Computed values

ion-pair production in the gas phase (e + AgCl(PH3) → PH3⁺ + AgCl⁻ + e) by CCSD(T)//ωB97X-D3(BJ) (remark: not checked against measurements) → Eth (thermochemical, 0 K) 9.63 eV